r2SCAN+rVV10 predicts that Tb(0001) on TiN(100) has an ideal work of separation of 2.41 J/m2, a shortest distance across the interface of 2.39 angstrom and a Φ(film) − Φ(substrate) of 0.588 eV.
HSE06 with r2SCAN's spin-orbit shift predicts that the 2D heterostructure PtSeS/PtSe2 has a calculated bandgap of the bottom layer of 1.74 eV and a calculated bandgap of the top layer of 2.11 eV.
HSE06 with spin–orbit coupling gives an AlGaN (Al content 75%)/GaN heterostructure on a (0001) GaN substrate a ΔEc (second layer relative to the first layer) of -0.906 eV, a calculated bandgap of the first layer of 4.54 eV and a calculated bandgap of the second layer of 3.22 eV.
r2SCAN gives orthorhombic Hf1 Rh1 Zn1 [Cmcm, no. 63] a ΔEf of -0.74 eV/atom.
r2SCAN+rVV10 with HSE06 band edges predicts that the PbS(110)/B6As(10-11) heterojunction has a ΔEv (film relative to the substrate) of 0.999 eV and a ΔEc (film relative to the substrate) of -1.95 eV.
a dielectric-dependent hybrid with spin–orbit coupling predicts that a LaScO3/La0.5Bi0.5ScO3 heterostructure on a (001) LaInO3 substrate (remark: this method failed a lab check: barrier for electrons) has a ΔEc (second layer relative to the first layer) of -1.55 eV.
r2SCAN gives a-ZrO2 with a Ti3In metal gate (remark: a learned potential made the glass) a Φm of the separated electrode of 3.54 eV and an ideal work of separation with unrelaxed surfaces of 3.43 J/m2.
r2SCAN+rVV10 gives TiSi2(010) [Fddd] on PdCoO2(01-15) an ideal work of separation of 3.36 J/m2, a shortest distance across the interface of 1.70 angstrom and a Φ(film) − Φ(substrate) of 0.273 eV.
r2SCAN+rVV10 predicts that TiH2(101) on Sb2Te(0001) has an ideal work of separation of 0.749 J/m2, a shortest distance across the interface of 2.50 angstrom and a Φ(film) − Φ(substrate) of -0.364 eV.
r2SCAN+rVV10 predicts that ZnGeN2(010) on GeSe(001) has an ideal work of separation of 0.752 J/m2, a shortest distance across the interface of 1.88 angstrom and an interface dipole potential of 0.476 eV.
r2SCAN+rVV10 with HSE06 band edges gives the 2D heterostructure PtTe2/WSeTe a ΔEc (top layer relative to the bottom layer) of -0.633 eV.
r2SCAN+rVV10 gives MoSi2(110) on Sn2S3(001) a shortest distance across the interface of 2.42 angstrom and an interface dipole potential of -0.586 eV.
r2SCAN predicts that a-ZrO2 with a HfY metal gate (remark: a learned potential made the glass; this method failed a lab check: effective work function on HfO₂) has an effective work function (EWF) of 3.64 eV.
r2SCAN+rVV10 predicts that ferroelectric SrBi2Ta2O9 (partner: Ag(001), face: (1 1 0)) has an adhesion energy per unit area on Ag(001) calculated with r2SCAN+rVV10 of 0.62 J/m2.
r2SCAN+rVV10 gives Cu(111) on AuI(001) a shortest distance across the interface of 2.86 angstrom and an interface dipole potential of 0.737 eV.
r2SCAN+rVV10 gives Nb2AlC(0001) on Ru(0001) an ideal work of separation of 5.87 J/m2, a shortest distance across the interface of 2.53 angstrom and a Φ(film) − Φ(substrate) of -0.326 eV.
a dielectric-dependent hybrid with spin–orbit coupling gives LaInO3/YInO3 on BaSn0.5Ti0.5O3(001) (remark: this method failed a lab check: barrier for electrons) a ΔEc (second layer relative to the first layer) of -0.258 eV.
HSE06 gives In5P3S3 [Cm] a smallest HSE06 direct gap between the first and second conduction bands near the band edge (up to 5 eV) of 0.87 eV.
HSE06 with spin–orbit coupling gives an AlAsP (P content 43.75%)/AlGaAs (Al content 37.5%) heterostructure on a (110) GaAs substrate a ΔEc (second layer relative to the first layer) of 0.341 eV, a ΔEv (first layer relative to the second layer) of -0.519 eV, a calculated bandgap of the first layer of 1.99 eV and a calculated bandgap of the second layer of 1.81 eV.
r2SCAN gives L10 CuAu (110) a surface energy σ of 1.29 J/m2.
r2SCAN+rVV10 with HSE06 band edges gives the Ba4As2O(101)/Ba3P4(010) heterojunction a ΔEv (film relative to the substrate) of 0.726 eV and a ΔEc (film relative to the substrate) of 0.788 eV.
r2SCAN gives InGa2N3 [Cmc21] an incompressibility of 176 GPa.
r2SCAN+rVV10 gives Mg2NF(001) on monoclinic Ga2O3(100) an ideal work of separation of 1.83 J/m2, a shortest distance across the interface of 1.99 angstrom and an interface dipole potential of -0.944 eV.
r2SCAN predicts that tetragonal Al5 Cu1 Mo2 [P4/mmm, no. 123] has a magnetic moment of 0.00 μ_B/atom.